{"formula": "film of trigonal CaZn2P2(0001) on cubic BAs(111)B", "xc": "r2SCAN+rVV10 with HSE06 band edges", "valence band lineup (CaZn2P2 measured from BAs) [eV]": -0.436, "conduction band lineup (CaZn2P2 measured from BAs) [eV]": -0.693}
{"formula": "P-4m2 InGaSb2(100) [zincblende (110)] on Pmn21 Cu2MgSiS4(010)", "xc": "r2SCAN+rVV10 with HSE06 band edges", "valence band lineup (InGaSb2 measured from Cu2MgSiS4) [eV]": 1.52, "conduction band lineup (InGaSb2 measured from Cu2MgSiS4) [eV]": -1.47}
{"formula": "cubic Ba8Zr3Sb4O24", "sg": "No. 221", "xc": "r²SCAN", "B_0 [GPa]": 138}
{"formula": "Hf3Al/ZrO2 interface", "xc": "r²SCAN", "remark": "a learned potential made the glass; this method failed a lab check: effective work function on HfO₂", "effective workfunction Φ_eff [eV]": 3.71}
{"formula": "monolayer WSi2N4 contacted by Mo(110)", "xc": "r2SCAN+rVV10 with HSE06 band edges", "remark": "this method failed a lab check: a barrier's change between two contacts, against spectra", "electron barrier height [eV]": 0.304, "hole barrier height [eV]": 2.39}
{"formula": "orthorhombic PdS2(001)/hexagonal MoSe2(0001)", "xc": "r2SCAN+rVV10", "work of interfacial separation [J/m²]": 0.368, "shortest interatomic distance across the interface [Å]": 3.36, "interface dipole potential [eV]": -0.0178}
{"formula": "monolayer PdS2 stacked on monolayer WSeTe", "xc": "r2SCAN+rVV10", "areal binding energy [meV/Å²]": 16.9, "vdW gap width [Å]": 3.52, "interface dipole energy [eV]": 0.0868}
{"formula": "hexagonal Zr(10-11)/orthorhombic AuSn4(001)", "xc": "r2SCAN+rVV10", "work of interfacial separation [J/m²]": 2.89, "shortest interatomic distance across the interface [Å]": 2.89, "Φ(Zr) − Φ(AuSn4) [eV]": -0.460}
{"formula": "P-6m2 MoP(10-10) on Pn-3m Ag2O(110)", "xc": "r2SCAN+rVV10", "shortest interatomic distance across the interface [Å]": 1.56, "interface dipole potential [eV]": 0.641}
{"formula": "Fm-3m Au(111) on Pm-3m BaNbO3(111)", "xc": "r2SCAN+rVV10", "work of interfacial separation [J/m²]": 3.03, "shortest interatomic distance across the interface [Å]": 2.75, "Φ(Au) − Φ(BaNbO3) [eV]": 1.08}
{"formula": "Fm-3m LiI(100) on F-43m InP(100)", "xc": "r2SCAN+rVV10 with HSE06 band edges", "valence band lineup (LiI measured from InP) [eV]": -1.06, "conduction band lineup (LiI measured from InP) [eV]": 2.52}
{"formula": "rhombohedral BaSnF6(10-10)/orthorhombic Rb2PtS2(001)", "xc": "r2SCAN+rVV10", "work of interfacial separation [J/m²]": 0.340, "shortest interatomic distance across the interface [Å]": 2.81, "interface dipole potential [eV]": 1.87}